AMSET without the carriers' screening of phonons (r²SCAN's bands fitted to HSE06's, with spin-orbit coupling) run on SrZnOSe in P6₃mc finished: POP share of the total hole scattering rate at 600 K (pure crystal) = 96 %, p-type power factor anisotropy at 600 K (AMSET, best-axis peak over worst-axis value at the same doping) = 5.1, p-type PF_max (AMSET, best axis, 600 K) = 5.4 μW/(cm K²), σ (p = 10¹⁹ cm⁻³, 600 K, AMSET) = 10 S/cm, μp from AMSET at 600 K and 10¹⁹ holes/cm³ = 6 cm²/Vs
r²SCAN run on HfTiW4 in F-43m finished: ρ = 15.10 g cm⁻³, decomposition energy (negative if stable) = 60 meV per atom, crystal binding energy relative to isolated atoms = 7.23 eV atom⁻¹, electronic density of states at the Fermi level N(EF) = 0.36 per eV per atom
GGA-PBEsol run on BaZn2O3 in Immm, (112) surface finished: E_surf = 0.86 J m⁻²
r²SCAN+rVV10 run on Mg₂Ga₂Te₂S₃ in P3̄m1 finished: κ_lat along the a axis at 300 K from the phonon Boltzmann equation in r2SCAN = 5.24 W m⁻¹ K⁻¹, lattice thermal conductivity along the b axis at 300 K (BTE, r2SCAN) = 5.24 W m⁻¹ K⁻¹, κL,c(300 K) from DFT (r2SCAN) + phonon BTE = 0.78 W m⁻¹ K⁻¹, κ-weighted median phonon MFP (r2SCAN, BTE, 300 K) = 28.7 nm, mean κ_lat at 300 K with no phonon–isotope scattering (r2SCAN phonon BTE) = 3.84 W m⁻¹ K⁻¹, relative weight of four-phonon processes in the scattering of heat-conducting phonons at 300 K (r2SCAN Boltzmann transport) = 10.3 %
r²SCAN run on ordered CuAlTe₀.₅S₁.₅ in C2, temperature: 600, carriers: holes, doping: 19 finished: p-type power factor anisotropy at 600 K (AMSET, best-axis peak over worst-axis value at the same doping) = 1.3, ZT_max (p-type, T = 600 K, κph assumed) = 0.44, hole deformation potential = 0.8 eV, ε∞ (AMSET input) = 6.7, static dielectric constant εs (AMSET input) = 8.8, polar phonon effective energy ħω_eff = 48 meV
r²SCAN, harmonic run on Y₂NS in R3̄m finished: r²SCAN maximum phonon frequency ω_max = 389 cm-1, lowest wavenumber of the cell-doubling phonons calculated with r2SCAN (negative if imaginary) = 95 cm-1, upper-to-lower edge frequency ratio of the lowest phonon band gap (r2SCAN, 1 if no gap) = 1.08, harmonic vibrational heat capacity per unit volume at 298 K calculated with r2SCAN = 2.064 MJ/(m³·K)
GGA-PBEsol run on Ti₃Si(231) surface in P4₂/n finished: E_surf = 2.28 J m⁻²
Boltzmann equation in the hybrid HSE06 run on NaCuZrSe₃ in Pnma finished: proportion of lattice thermal conductivity due to interband phonon tunnelling at 300 K (Boltzmann transport, HSE06) = 15.55 %, mean frequency-normalised phonon linewidth at 300 K from HSE06 Boltzmann transport = 4.80 %, orientation-averaged phonon thermal conductivity at 300 K calculated with the HSE06 hybrid functional = 1.3 W m⁻¹ K⁻¹
r²SCAN+rVV10 run on Ca₂AsI in R3̄m finished: formation energy from the elements = -1.65 eV atom⁻¹
r²SCAN run on Fe₆Zn₂C in P4/mmm finished: bulk modulus = 159 GPa
r²SCAN+rVV10 run on tetragonal lead tungstate(101) surface finished: E_surf = 0.49 J m⁻²
r²SCAN run on TaNi2 in I4/mmm, (001) surface, no spin finished: E_surf = 2.71 J m⁻²
strained cells' stresses (r²SCAN+rVV10) run on CsGaSe₃ in P2₁/c finished: longitudinal elastic stiffness given to AMSET = 25 GPa
r²SCAN, Reuss's bound at 300 K run on TmB₂C₂ in P4/mbm finished: BR (300 K, r2SCAN) = 161.8 GPa
r²SCAN run on Ti₅Nb₃ in P4/mmm finished: net magnetic moment μ = 0.00 Bohr magnetons per atom
linear response in r²SCAN run on Zr₂Mo₂C₃ in C2/m, spin-orbit: if heavy finished: electron-phonon interaction constant λ = 0.50